Ba2Al2Ge3 (space group C2/m)
functional: r2SCAN
reflectance (450 nm): 43 %
reflectance (550 nm): 41 %
reflectance (633 nm): 42 %
reflectance (650 nm): 43 %